Computed values

| Formula | Symmetry | System | Method | Voronoi spin population of the atom [electrons] |
|---|---|---|---|---|
| diamond cubic Si | Fd-3m | Ga on Si's site next to interstitial Fe, charge +1, spin 2, about Cs symmetry, nucleus: Si with 3 Si at 2.35 to 2.40 Å, 1 Ga at 2.49 Å and 1 Fe at 2.62 Å, 2.62 Å from the atom with the most spin, mean of 2 alike | r2SCAN on HSE06 geometries | 0.089 |